r²SCAN + harmonic transition-state theory predicts that a regular Si-O bond near the interface of HfO2/SiO2 on Si0.75Ge0.25(001) strained to Si (0.5 Å into the amorphous SiO2 from interface 1, the upper (001) face of Si0.75Ge0.25 against SiO2, total charge 0, reaction: Si-O + H2 → Si-H + H-O) (remark: one path at one site in one model; may include a change elsewhere in the stack; the reactants have a lower arrangement; only H's modes are counted; no tunnelling; not checked against measurements) has a hydrogen/deuterium rate ratio of the forward reaction at 125 °C of 1.9 and a hydrogen/deuterium rate ratio of the forward reaction at 400 °C of 2.0.
LDA on r²SCAN+rVV10 geometries gives a free-standing (111) film of 5 cation layers cut from polar orthorhombic (Pca21) Hf0.5Zr0.5O2 (polar axis c, Hf and Zr in alternate planes, with 4 H2O taken up on each face per 45 Å² cell) (remark: not checked against measurements; some molecules are loosely bound and turn easily; sensitive to the arrangement of H) a vacuum level difference between the polar faces (positive minus negative) of -1.25 eV.
r²SCAN with half a core hole gives an O atom (neighbours Zn at 1.98 Å (which has 5 O), In at 2.04 Å (5 O), In at 2.14 Å (5 O)) in amorphous InGaZnO4 (defect-free, quenched sample 1, 1 eV broadening, energy scale calibrated to ZnO's measured peak) (remark: such values missed their lab check; a learned potential made the glass) an O K-edge onset energy (σ = 0.25 Mb) of 530.83 eV, a centroid energy of the O K-edge absorption spectrum between 528 and 548 eV of 538.48 eV, an O K-edge XANES peak energy (peak 1 of 2) of 532.4 eV and an O K-edge absorption peak energy (2nd of 2 peaks) of 538.0 eV.
PBEsol ΔSCF on r²SCAN+rVV10 geometries gives a C atom (bonded to 3 H and Al) of intact adsorbed AlMe on hydroxylated α-cristobalite SiO2(101) (single silanols, 4.9 OH/nm²) (areal coverage of 0.61 per square nanometer) (remark: its lab check passed, but had no case like this) a binding energy E_b of the carbon 1s level with respect to the vacuum level of the surface without adsorbates (calibrated to one measured line) of 288.47 eV.
CCSD(T)//ωB97X-D3(BJ) gives dissociative electron ionisation of isolated CH3CF2 (products: CF2, CH3⁺, 2 e⁻) (parent molecule: 1,1-difluoroethyl radical) (remark: not checked against measurements) an E_th (thermochemical, 0 K) of 12.28 eV.
hybrid DFT (HSE06) predicts that interstitial H near the interface of SiO2 on Si(110) (5.2 Å into the amorphous SiO2 from interface 2, bonded to 1 O at charge +1, bonded to 1 Si at charge -1) (remark: one site in one model) has a spin-only total magnetic moment of the supercell, charge state 0 of 1 Bohr magnetons, a net atomic charge on the H atom from IAO population analysis, charge state 0 of 0.00 e and a Hirshfeld spin moment of the H atom carrying the most spin, charge state 0 of 0.80 Bohr magnetons.
ωB97M-V//ωB97X-D3(BJ) gives the gas-phase dissociative ionization e⁻ + AsEt → As⁺ + C2H5 + 2 e⁻ (remark: not checked against measurements; an atom's spin-orbit lowering may be too small) an E_th (thermochemical, 0 K) of 11.87 eV.
DFT-PBEsol gives planar-constrained hexagonal h-GaN with 8.33% of the cations replaced by Y (in-plane lattice fixed to that of wurtzite (0001) at +3% biaxial strain, one Ga44Y4N48 special quasirandom structure) (remark: not checked against measurements) a unit-cell dimension a of 3.333 Å and a unit-cell parameter c of 4.798 Å.
ωB97M-V/SMD//B3LYP-D4 with no outer waters gives the monocation [Al(C7H4O3)(H2O)4]⁺ in water solution (octahedral, singlet, ligand bound by 1 carboxyl O and 1 phenolic O; ligand, in any protonation state: salicylate) a Wiberg bond order from Al to the ligand's phenolic O of 0.49, a Wiberg index of the aluminum–carboxyl oxygen bond of 0.46, a lowest Al–O(H2O) WBI of 0.34 and a max Wiberg BO for Al–aqua bonds of 0.35.
HSE06+rVV10 on r²SCAN+rVV10 geometries gives one cesium atom on an unsupported 1H-WS2 monolayer with a pair of sulfur vacancies stacked directly above one another in the two faces (remark: the same calculation in r2SCAN+rVV10 missed its lab check) a maximum binding energy over all sites, relative to the free atom (positive = bound) of 2.95 eV, a saddle-point energy for passing through, measured from the free-atom limit of 6.91 eV, an energy of the lowest-energy site referenced to the adatom on the pristine sheet of -1.31 eV and an energy at the through-sheet saddle point with respect to an adatom on the defect-free sheet of 8.55 eV.
r²SCAN+rVV10 predicts that a 5-layer stack of WS2 in AbA BcB AbA BaB CbC stacking (atomic planes listed from the bottom, A/B/C for anions and a/b/c for cations) (remark: not checked against measurements) has a mean on-site electrostatic potential of layer 2 with respect to that of layer 1 (layers labeled from the bottom) of -46.1 mV, an interlayer charge transfer (electrons moving from layer 1 up to layer 2) of 1.66 ×10¹² cm⁻², a mean on-site electrostatic potential of layer 3 with respect to that of layer 2 (layers labeled from the bottom) of 54.4 mV, an interlayer charge transfer (electrons moving from layer 2 up to layer 3) of -1.69 ×10¹² cm⁻², a mean on-site electrostatic potential of layer 4 with respect to that of layer 3 (layers labeled from the bottom) of 0.0 mV and an interlayer charge transfer (electrons moving from layer 3 up to layer 4) of 0.06 ×10¹² cm⁻².
RPBE on r²SCAN+rVV10 geometries gives one Sn atom on free-standing monolayer 1H-MoSe2 with one Mo vacancy (remark: not checked against measurements; a trap on the path costs more to leave; leaving the opening costs more) a penetration barrier through the sheet from the landing site of 0.63 eV.
detailed balance with unit sticking on optB88-vdW//rev-vdW-DF2 gives Mo((CH3)3CN)2(N(CH3)2)2 adsorbed on Si-terminated Mo3Si(110) (remark: the same calculation in rev-vdW-DF2 missed its lab check on binding energies) a base-10 logarithm of the desorption rate constant in s⁻¹ at 200 °C of -8.9, a base-10 logarithm of the desorption rate constant in s⁻¹ at 300 °C of -3.2 and a base-10 logarithm of the desorption rate constant in s⁻¹ at 400 °C of 0.8.
vdW-DF2 gives the HfCl4 adsorption complex on clean Ta(110) (intact molecule, surface coverage 0.81 nm^-2) (remark: partly dissociated, with a bond stretched by over 18%) a shortest Hf_ads–Ta_surf bond distance of 2.87 Å.
RPBE//r²SCAN+rVV10 predicts that the reaction Mg* + Cl* + H2O(g) → Mg(OH)* + HCl(g) at a top Mg atom (originally bonded to 5 Cl) on MgCl2 (10-14) (1.56 nm² surface cell) (remark: not checked against measurements) has a ΔE of ligand uptake of -0.01 eV.
r²SCAN-D4/SMD//B3LYP-D4 predicts that the aq. reaction producing H2O + GeH2(OH)(GeH3) from H2O2 + GeH3(GeH3) (in pure water, 1 M undissociated molecules, continuum solvation only) (remark: checked against only a few measurements) has a reaction free energy at 25 °C of -349.3 kJ/mol.
ωB97M-V//r²SCAN+rVV10 predicts that the reaction Cd* + 2 F* → Cd vacancy + CdF2(g) at a top Cd atom (originally bonded to 7 F) on CdF2(111) (1.50 nm² cell) (remark: not checked against measurements) has an energy cost of releasing the etch product from the surface into the gas phase of 4.73 eV.
r²SCAN with HSE06 band edges predicts that interstitial sodium (Na_i) in YAG (yttrium aluminum garnet) (remark: a lower state may be missing; a further charge may be stable) has a highest thermodynamically stable charge state of 1 e and a lowest value of q among the stable charge states of 0.00 e.
hybrid DFT (HSE06) gives (O2)_i in amorphous In–Ga–Zn–O (In:Ga:Zn = 1:1:4) (remark: a learned potential made the glass; not checked against measurements, and a related check on crystals missed) a s.d. of the 0/-2 charge transition level (CTL) among sites beside voids of 0.12 eV, a s.d. of the 0/-1 charge transition level (CTL) among sites beside voids of 0.15 eV and a s.d. of the -1/-2 charge transition level (CTL) among sites beside voids of 0.24 eV.
r²SCAN+rVV10 gives a supported Mo_6 cluster on a single layer of WSe2 (best structure from the search, no reaction with the substrate) (remark: this method missed its lab check; rests on an intact structure that is metastable against reacting with the surface) a fragmentation energy into adsorbed clusters of 4 and 2 atoms of 4.80 eV.
detailed balance with unit sticking on rev-vdW-DF2 predicts that chd adsorbed on Rh(211) (chd: 1,3-cyclohexadiene) (remark: this method missed its lab check on binding energies) has a base-10 logarithm of the desorption rate constant in s⁻¹ at 200 °C of -13.0, a base-10 logarithm of the desorption rate constant in s⁻¹ at 300 °C of -7.7 and a base-10 logarithm of the desorption rate constant in s⁻¹ at 400 °C of -3.9.
LAK on r²SCAN geometries gives an O atom (bonded to 2 Ga and 1 Zn; 3.35 Å from the defect) at interstitial H (charge -1; as a hydroxyl; nearest metals Ga at 2.5 Å, Ga at 2.6 Å, Ga at 2.6 Å, In at 2.7 Å and Ga at 3.4 Å) in amorphous In-Ga-Zn-O (In:Ga:Zn = 1:2:1) (remark: such values missed their lab check; a learned potential made the glass; metals trap two of the electrons, and in HSE06 such forms are almost never as stable as charge +1; includes a lasting rearrangement of the glass) a ¹⁷O QCC (C_Q) of -3.54 MHz.
ωB97M-V//ωB97X-D3(BJ) predicts that the gas-phase dissociative ionization e⁻ + PHCl2 → PHCl + Cl⁺ + 2 e⁻ (remark: not checked against measurements) has an E_th (thermochemical, 0 K) of 16.37 eV.
PBEsol on rescaled r²SCAN geometries predicts that the V_Ta–O complex in tantalum mononitride (TaN) [P-62m, hexagonal] (lowest in energy of the symmetry-distinct Ta sites, O coordination: 3 Ta + 6 N) (remark: not checked against measurements) has an interstitial O–vacancy binding energy without zero-point correction (positive = attractive) of 0.25 eV and an O–vacancy binding energy (relative to interstitial O, positive for attraction, with r2SCAN ZPE correction) of 0.26 eV.